Computed values

When a surface O atom (bonded to 3 La, and to W of the adsorbate; 0.7 Å below the adsorbate-free surface's top heavy atom) beside the adsorbed product of the step O-H* + WF6 → O-WF5* + HF on hydroxyl-covered hexagonal La<sub>2</sub>O<sub>3</sub>(0001) bearing 10.0 OH groups per square nanometer (coverage 0.83 × 10¹⁴ cm⁻²) is calculated with r²SCAN+rVV10 (remark: one of several forms of this termination; the surface is metastable, as it has a lower form; the product may have lower forms), the smallest bond length d(O–La) is 2.58 Å, the distance from O to its farthest bonded La neighbor is 2.79 Å and the O(surface)-W(adsorbate) bond distance is 1.84 Å.